Computed values

According to HSE12s, a (1 1 0) slab of Ag4 Au4 Sn1 in I4/mmm (12.6 Å film) (remark: doubtful: it includes the strain energy of another functional's geometry) has a surface energy γ of 0.94 J/m^2.
At the r2SCAN level, a (1 1 0) slab of Cu1 Sb2 Sn1 in I-42d (6.5 Å film) shows a surface energy γ of 0.58 J/m^2.
According to r2SCAN, a (0 0 1) slab of Hf1 O4 V1 in P21/c (9.7 Å film) has a surface energy γ of 1.10 J/m^2.
According to r2SCAN+SOC, a (0 0 1) slab of Mo1 Ta3 in Pmma (9.2 Å film) has a surface energy γ of 2.69 J/m^2.
At the MACE-MPA-0 (machine-learned potential) level, a (11-20) slab of Cu2 Ni3 Ru2 in R-3m (5.2 Å film) shows a surface energy γ of 2.13 J/m^2.
At the MS1 level, a (0 1 0) slab of Ag1 Bi2 Cl1 Se3 in P21/m (10.2 Å film) (remark: doubtful: it includes the strain energy of another functional's geometry) shows a surface energy γ of 0.33 J/m^2.
According to HSE06, the (11-20) surface of Ba2AgCu in R3m (6.9 Å film) (remark: doubtful: it includes the strain energy of another functional's geometry) has a surface energy γ of 0.46 J/m^2.
At the PBEsol level, a (1 0 0) slab of Ag5 Au3 in I-4m2 (10.2 Å film) shows a surface energy γ of 1.15 J/m^2.
According to PBEsol, the (11-20) surface of Hf3ZrN3 in R3m (8.0 Å film) has a surface energy γ of 2.61 J/m^2.
According to PBEsol, a (11-20) slab of Cu1 F6 Ni1 in R-3 (9.7 Å film) has a surface energy γ of 0.73 J/m^2.
At the WC level, a (1 0 0) slab of Al2 Ga3 In1 P6 in C2 (17.6 Å film) (remark: doubtful: it includes the strain energy of another functional's geometry) shows a surface energy γ of 0.93 J/m^2.
At the MEAM (force field) level, a (10-11) slab of Ca1 Mg3 in P63/mmc (11.8 Å film) shows a surface energy γ of 0.62 J/m^2.
According to r2SCAN+SOC, a (10-11) slab of Pd2 Pt1 Te6 in R-3 (11.3 Å film) (remark: doubtful: it includes the strain energy of another functional's geometry) has a surface energy γ of 0.57 J/m^2.
According to HSE03, a (1 1 0) slab of Cu1 Mo1 O4 in Cmcm (9.6 Å film) (remark: doubtful: it includes the strain energy of another functional's geometry) has a surface energy γ of 2.53 J/m^2.
According to SevenNet-l3i5 (machine-learned potential), the (11-20) surface of Ba4SiGe in R-3m (8.3 Å film) has a surface energy γ of 0.20 J/m^2.
According to r2SCAN, a (1 0 0) slab of In1 P1 Sr1 in P4/nmm (8.6 Å film) has a surface energy γ of 0.77 J/m^2.